Pd2TeSe (#187) by AM05 (remark: doubtful: it includes the strain energy of another functional's geometry) -> mixing energy relative to PdSe and PdTe in the P63/mmc structure 10.71 meV atom⁻¹